- 27R-silicon carbide, under biaxial strain of +1% in the (0001) plane: PBEsol electron effective mass 0.38 m₀; vs observed: unstrained SiC (alpha, wurtzite, P63mc): electron mass 0.6 m_e (300 K)
- BFO in R3c, rhombohedral, -1.5% (0001) biaxial strain, out-of-plane dimension fixed: r2SCAN (remark: not the ground state) magnetic moment 0.90 μB per atom; vs observed: BiFeO3 (perovskite): saturation moment per atom 0.01 μB (in a saturating field, 5 K, weak ferromagnetism of canted antiferromagnet, epitaxial film, SQUID magnetometry)
- CoCu$_3$ in P6$_3$/mmc, hexagonal: PBEsol magnetic moment 0.33 μB per atom
- Cd2Bi2Se5 in P-3m1: rev-vdW-DF2 C$_{33}$ 52.09 GPa, C$_{44}$ 24.12 GPa, VRH Poisson's ratio 0.272